Simulation summary

1. hydroxylated α-cristobalite SiO$_{2}$(101) (single silanols, 4.9 OH/nm²), band of the skeletal bend at CH bonded to two C and Ir (mixed with the skeletal bend at Ir bonded to four C and two O; the higher in wavenumber of 2 such; one mode per cell) at the reacting site after the step O-H* + Ir(EtCp)(cod) → O-Ir(cod)* + EtCpH (cod = 1,5-cyclooctadiene), computational cell 1.6 nm² in area: rev-vdW-DF2 (remark: not checked against measurements; the product may have lower forms) infrared intensity (per cell, field normal to the surface) 0.3 km/mol